Computed values

- O-terminated TiN(111) with 1 ML O on the sites of the next N layer and H on 1/3 of the O atoms, reaction O-H* + HfCpCl3 → O-HfCl3* + CpH (HfCpCl3 = trichloro(cyclopentadienyl)hafnium), 0.93 nm² surface unit cell: r2SCAN+rVV10 Bader charge of the reacting H atom at the transition state 0.48 e, Bader charge of the reacting Hf atom at the transition state 2.46 e
- β-Si3N4(0001) surface terminated with 6.0 OH nm⁻² and 6.0 NH nm⁻², reaction O-H* + Hf(MeCp)2Me(OMe) → O-Hf(MeCp)2Me* + MeOH (Hf(MeCp)2Me(OMe) = methoxo(methyl)bis(methylcyclopentadienyl)hafnium), 1.50 nm² surface unit cell: r2SCAN+rVV10 (remark: the slab has a lower form) Bader charge of the reacting H atom at the transition state 0.65 e, Bader charge of the reacting Hf atom at the transition state 2.25 e
- hydroxylated monoclinic HfO2(-111), with 2.3 terminal OH and 2.3 bridging OH per nm², reaction O-H* + Hf(NMe2)4 → O-Hf(NMe2)3* + HNMe2 (Hf(NMe2)4 = tetrakis(dimethylamido)hafnium), 1.31 nm² cell: r2SCAN+rVV10 Bader charge of the reacting H atom at the transition state 0.56 e, Bader charge of the reacting Hf atom at the transition state 2.59 e, Bader charge of the reacting N atom at the transition state -1.24 e
- alpha-cristobalite SiO2 (101) surface, single silanol coverage 4.9 /nm², reaction O-H* + Sb(OEt)3 → O-Sb(OEt)2* + EtOH (first ligand exchange), surface cell area 1.63 nm²: r2SCAN+rVV10 Bader charge of the reacting H atom at the transition state 0.65 e, Bader charge of the reacting Sb atom at the transition state 1.95 e
- hydroxylated monoclinic ZrO2(-111), with 4.5 bridging OH per nm², reaction O-H* + MoO2Cl2 → O-MoO2Cl* + HCl (first ligand exchange), 1.33 nm² cell: r2SCAN+rVV10 Bader charge of the reacting H atom at the transition state 0.59 e, Bader charge of the reacting Mo atom at the transition state 2.67 e, Bader charge of the reacting Cl atom at the transition state -0.69 e
- bare Mo(110) surface, reaction C4H10O3P* + H2O → BuPO3H2 + OH* at a full inhibitor layer of butylphosphonic acid (bound by BuPO3H2 → PC4H10O3* + ½ H2; 5.9 per nm²), 1.54 nm² surface unit cell: r2SCAN+rVV10 Bader charge of the reacting H atom at the transition state 0.65 e
- amorphous Ta2O5 with 4.7 OH/nm², reaction O-H* + HfCp(OMe)3 → O-Hf(C5H5)(OMe)2* + MeOH (HfCp(OMe)3 = (cyclopentadienyl)trimethoxohafnium), 1.27 nm² surface unit cell: r2SCAN+rVV10 (remark: one patch of a glass that a learned potential made; the slab has a lower form) Bader charge of the reacting H atom at the transition state 0.64 e, Bader charge of the reacting Hf atom at the transition state 2.54 e
- amorphous Al2O3 with 7.2 OH/nm², reaction O-H* + MoO2Cl2 → O-MoO2Cl* + HCl at a full inhibitor layer of CF3COOH (bound by CF3COOH + OH* → C2O2F3* + H2O; 3.6 per nm²), 1.11 nm² surface unit cell: r2SCAN+rVV10 (remark: an unconfirmed saddle; one patch of a glass that a learned potential made; the slab has a lower form) Bader charge of the reacting H atom at the transition state 0.45 e, Bader charge of the reacting Mo atom at the transition state 2.58 e, Bader charge of the reacting Cl atom at the transition state -0.45 e